DFT results

rhenium-doped 2H-WSe2 (P63/mmc) at a doping concentration of 2.0×10²¹ cm⁻³ (12.5% of W sites), bulk layered crystal, periodic neutral dopants, undoped r2SCAN+rVV10 lattice, site symmetry mm2, no SOC | TASK on r2SCAN+rVV10 geometries (remark: not checked against measurements; another form is close in energy, and other methods may prefer it; its carriers are neither clearly free nor bound) | calculated mean energy of the Re d level in the gap (above the valence band edge) 1.17 eV | calculated bottom of the Re d level in the gap (above the valence band edge) 0.690 eV | calculated top of the Re d level in the gap (above the valence band edge) 1.54 eV | filling of the Re d level in the gap 39 % | share on Re of the Re d level in the gap 38 %